Computed values

formula	space group	case	method	remark	result
orthorhombic Hf₂IrSi₂ (100) surface	Immm	3.8 Å thick	PET-MAD-S 1.6 (machine-learned potential)	-	surface energy 2.6 J/m²
Ta2NbMo3	P4/mmm	-	PBEsol	-	formation energy -0.2 eV per atom
tetragonal indium bismuthide (InBi)	P4/nmm	(100) surface plane, 12.2 Å thick	SevenNet-l3i5 (machine-learned potential)	-	surface energy 0.3 J/m²
monoclinic YNiZn₃ (100) surface	P2₁/m	12.1 Å thick	r²SCAN-L	doubtful: it includes the strain energy of another functional's geometry	surface energy 1.0 J/m²
monoclinic Ti₃B₄	C2/m	gold substituting for titanium (AuTi) (7-fold site), site fraction 1/15	r2SCAN	-	substitution energy 3.0 eV
tetragonal Ti₄Rh₅Al (110) surface	P4/mmm	6.2 Å thick	HSE06	-	density of states within about 0.2 eV of the Fermi level 0.607 states/eV per atom
ScHfAu₄	-	thin (010)-oriented layer, ~9 Å slab cut parallel to the {100} planes of the tetragonal parent structure	HSE06	-	work function 4.1 eV
tetragonal Fe₂PtPdNi₂ (110) surface	P4/mmm	11.1 Å thick	r²SCAN+rVV10	doubtful	spin polarisation near the Fermi level -74.55 %
CdHgZn3Se5	Imm2	-	SevenNet-l3i5 (machine-learned potential)	-	formation energy -0.6 eV per atom
monoclinic Co₈Ni₂Pt	C2/m	-	EAM (force field)	-	bulk modulus 181 GPa
tetragonal CaNiCN (100) surface	P4/nmm	6.8 Å thick	r2SCAN	-	work function 2.9 eV
cubic Nb₈Mn₃Fe₅	Pm3̄m	-	SevenNet-l3i5 (machine-learned potential)	-	bulk modulus 197 GPa
Mg2HfSnO6	R3	neutral Sn vacancy, 40-atom cell	r²SCAN+rVV10	-	net spin moment of the cell 4 μB; largest spin moment on one atom 0.732 μB
BaCaZn2Ge2	P-3m1	(11-20) surface, 8.7 Å film	PBEsol	-	mean distance to the nearest neighbour 2.692 Å; distance between the film's outermost nuclei 6.801 Å; shortest distance between two atoms 2.425 Å
monoclinic Ca₄FeMnNiC₅	Cm	-	PET-OMat-S (machine-learned potential)	-	volume 16 Å³ per atom
triiron aluminide (Fe₃Al)	-	thin (101̄0)-oriented layer, ~9 Å thick ({10-10} of the parent hexagonal lattice), outermost Fe replaced by Ni	PBEsol	-	mean distance to the nearest neighbour 2.453 Å; height between the outermost atoms 7.458 Å; distance from a replaced site to the nearest atom of the rest of the film 2.397 Å